{"compound": "HfZr2Sn3N8", "space_group": "C2/m", "method": "SCAN", "electron effective mass m* [m_0]": 0.17}